Simulation summary

[r²SCAN] Hf2AlB6 in P6/mmm: E_form = -0.7 eV/atom
[r²SCAN] Pd2InAl in P21: E_form = -0.7 eV/atom
[r²SCAN] V3W in P4/mmm: E_form = 0.0 eV/atom
[r²SCAN] Zr6RhPt in R-3: E_form = -0.5 eV/atom